DFT results

When the reaction Ru(PhEt)(chd)* → Ru(chd)* + PhEt* on Ru(10-15) precovered with 5.9 O per nm² (1.69 nm² cell, PhEt: ethylbenzene, chd: 1,3-cyclohexadiene) is calculated with rev-vdW-DF2 (remark: this method missed its lab check on clean surfaces' barriers; a bond is so stretched that an adsorbate may be little more than its pieces; the layer rearranges into a higher form than its reference, and a lower one may exist; the search may have missed a lower arrangement of the layer; the top lies below the separated reactants or products), the activation barrier from the adsorbed reactant is -0.02 eV. We ran rev-vdW-DF2 on a two-layer SnSSe on ZrSe2 heterostructure in the AbC BaC stacking, with Se-Sn-S sequence from the bottom in the top layer (stacking sequence read from the bottom up, capital letters denote anions, lattice-matched by strain) (remark: not checked against measurements; sensitive to the choice of valence shells) and found that its energy relative to AbC AcB stacking is 19.57 meV per unit cell and its interlayer spacing between the facing atomic planes is 3.108 Å.